Simulation summary

r²SCAN+U gives iota-phase Ce₇O₁₂ a second-order elastic constant C11 of 228 GPa, a second-order elastic constant C12 of 118 GPa, a second-order elastic constant C13 of 98.7 GPa, a second-order elastic constant C33 of 231 GPa, a second-order elastic constant C44 of 60.2 GPa and a second-order elastic constant C14 of -4.5 GPa.